Computed values

Q: What does r2SCAN give for an iridium-on-zirconium substitution in monoclinic ZrO₂ (in the q = -1 charge state) (remark: such values missed their lab check, which had only other elements)?
A: The Zr 3d initial-state CLS (binding-energy scale, perfect-crystal reference) of one atom at a distance of 3.1 Å from the defect centre is -0.12 eV, the Zr 3d initial-state CLS (binding-energy scale, perfect-crystal reference) of one atom at a distance of 3.3 Å from the defect centre is -0.15 eV, the ΔEB(Zr 3d) relative to the perfect crystal (initial state, mean of 2 atoms 3.4 Å from the defect centre) is -0.15 eV, the Zr 3d initial-state CLS (binding-energy scale, perfect-crystal reference) of one atom at a distance of 3.6 Å from the defect centre is -0.27 eV, the Zr 3d initial-state CLS (binding-energy scale, perfect-crystal reference) of one atom at a distance of 3.7 Å from the defect centre is -0.37 eV and the Zr 3d initial-state CLS (binding-energy scale, perfect-crystal reference) of one atom at a distance of 3.8 Å from the defect centre is -0.36 eV.

Q: What does HSE06 give for an O atom (bonded to 2 Si at 1.64 to 1.68 Å with an angle of 143°; 5.7 Å from the defect's centre; 0.1 Å into the Si0.75Ge0.25 from the Si0.75Ge0.25/SiO2 interface at the channel's upper face) at interstitial H (charge -1; 1.4 Å into the amorphous SiO2 from the Si0.75Ge0.25/SiO2 interface at the channel's upper face) in a stack of HfO2/SiO2 on Si0.75Ge0.25(001) strained to Si (remark: one small model of the interface; the alloy is an ordered stand-in)?
A: The ground-state O partial charge from intrinsic atomic orbitals is -0.89 e.

Q: What does ωB97M-V//ωB97X-D3(BJ) give for the gas-phase dissociative ionization e⁻ + SnCl3(OiPr) → SnCl2(OiPr) + Cl⁺ + 2 e⁻ (remark: not checked against measurements)?
A: The thermodynamic energy threshold E_thr at 0 K is 16.60 eV.

Task: estimate the CCSD(T)//ωB97X-D3(BJ) result for the gas-phase ion-pair formation e⁻ + Hf(NMe2)(OH)2 → Hf(NMe2)(OH)⁺ + OH⁻ + e⁻ (remark: not checked against measurements).
Answer: thermodynamic energy threshold E_thr at 0 K 9.84 eV